Compound  System  Theory  Remark  Result
loss of one H atom from adsorbed CH2C(CH2)N to the surface, forming CH2C(CH)N* and H*, on Al-terminated CuAl2(001) (θ phase)  -  optB88-vdW//rev-vdW-DF2  not checked against measurements; the surface itself rearranges  reaction energy (each species adsorbed separately) 1.02 eV
low-density non-crystalline InGaZnO4 (mass density 5.24 g/cm³)  Ga atom (bonded to 4 O at 1.79 to 1.86 Å), sample 5, generated by quenching, no defect introduced  r²SCAN  such values missed their lab check; a learned potential made the glass  quadrupole coupling C_Q of ⁷¹Ga 14.8 MHz; field-gradient asymmetry η 0.87
the gas-phase ion-pair formation e⁻ + HiPr-amd → (CH3)2CHNC(CH3)NH⁻ + iPr⁺ + e⁻  parent molecule: N,N'-diisopropylacetamidine  B2GP-PLYP-D3(BJ)//ωB97X-D3(BJ)  not checked against measurements  thermochemical threshold energy at 0 K 8.70 eV
a-GeS2  reaction S-S + HF → S-F + H-S of one molecule with one S-S bond, at one 2.06 Å bond picked for a low transition state, with the attacked S bonded to 2 S, and the leaving S to 1 S and 1 Ge at an angle of 96° to the bond  PBE0-D3(BJ) on r2SCAN+rVV10 geometries  not checked against measurements; a learned potential made the glass  energy of the molecule beside the bond before it reacts (relative to the free gas and the empty glass) -0.26 eV
amorphous HfO2 film on amorphous Al2O3  O atom (bonded to 4 Hf at 2.09 to 2.62 Å; 1.1 Å into the amorphous HfO2 from the interface) in a stack  r2SCAN ΔSCF on HSE06 geometries  atoms' shifts narrowly missed their lab check; one small model of the interface  core-level O 1s binding-energy shift (relative to the mean line inside the amorphous HfO2) 0.68 eV
β-Si3N4(0001) with 6.0 NH2 and 6.0 NH per nm²  reaction N-H* + Ti(NMe2)4 → N-Ti(NMe2)3* + HNMe2 (first ligand exchange), 1.50 nm² cell  RPBE//r2SCAN+rVV10  not checked against measurements; includes a rearrangement after desorption  desorption energy of the gaseous product -1.54 eV
AlH2(N(CH3)2) adsorbed on Al/Co-terminated CoAl(110)  -  detailed balance with unit sticking on optB88-vdW//rev-vdW-DF2  the same calculation in rev-vdW-DF2 missed its lab check on binding energies  log10 of the desorption rate constant in s⁻¹ (200 °C) -19.2; log10 of the desorption rate constant in s⁻¹ (300 °C) -13.1; log10 of the desorption rate constant in s⁻¹ (400 °C) -8.8
gaseous BH2(CF3)  name: (trifluoromethyl)borane  ωB97M-V//ωB97X-D3(BJ)  -  F 2p share of the orbital emptied by vertical ionization 46 %; B 2p share of the orbital emptied by vertical ionization 23 %; C 2p share of the orbital emptied by vertical ionization 12 %; H 1s share of the orbital emptied by vertical ionization 10 %; C 2s share of the orbital emptied by vertical ionization 5 %; share of the orbital emptied by vertical ionization that lies outside the free atoms' occupied shells 6 %